Computed values

## La3NiGa [C2/m, monoclinic]
r2SCAN results
net magnetization: 0.0 μ_B/atom

## La2Ni3Ge [R-3m, rhombohedral]
r2SCAN results
V/N: 17 A^3/atom

## BaGe7N10 [Pc, monoclinic]
HSE06 results
computed direct band gap: 3.98 eV
computed E_gap with SO coupling: 3.87 eV

## half-Heusler TiCoSb [F-43m], (210) surface, no spin
r2SCAN results
specific surface energy: 2.1 J m⁻²

## AgCuHgSiSe4 [I-4, tetragonal], native selenium interstitial
the study of a defect (r2SCAN, against HSE06's band edges) results
mid-gap defect formation energy in the most favourable chemical-potential limit: 1.84 eV
formation energy of the interstitial with the Fermi level at midgap, referenced to the pure element: 1.37 eV

## FeGa8Si7O28 [P1], (-111) surface
r2SCAN results
remark: may be polar
specific surface energy: 1.1 J m⁻²

## Ti2CS (0001) surface [P63/mmc, hexagonal]
r2SCAN results
specific surface energy: 1.7 J m⁻²

## CdGa4Sb4S [R3m]
HSE06 results
computed direct band gap: 0.76 eV

## Y3Ru(PO4)4 [P1, triclinic]
HSEsol results
E_form: -2.8 eV atom⁻¹

## Na12Co4SiO4(CO3)4(PO4)3 [P1, triclinic]
r2SCAN+U results
remark: the magnetic order is undecided
net magnetization: 0.0 μ_B/atom

## BaMg3GeN4 [Cm, monoclinic]
HSE06 with spin-orbit coupling where it matters, at 300 K results
electron density-of-states effective mass (HSE06): 0.52 m0

## Sc2HfN3 (10-12) surface [P-3m1, trigonal]
the study of adsorption in HSE06+D4 (starting from r2SCAN's structures) results
HSE06+D4 adsorption energy of hydrogen: -0.36 eV
HSE06+D4 adsorption energy of sulfur: -1.43 eV
hydrogen adsorption energy minus sulfur adsorption energy using HSE06 with the D4 dispersion correction: 1.07 eV